Computed values

Calculations on Y2SnC6 in P-3m1 with r2SCAN+rVV10 yield a cell volume per atom of 14.2 Å3/atom.
With r2SCAN+rVV10, we obtain for LiCrP2Se6 in C2 (remark: the magnetic order is undecided) a net magnetization of 0.30 μ_B/atom.
Calculations on CsIr2SbAs in I4mm with DFT (r2SCAN) yield a theoretical VBM–CBM gap of 0.00 eV.
With r2SCAN+rVV10, we obtain for Y3NCl6 in P-1 an E_f of -2.58 eV/atom.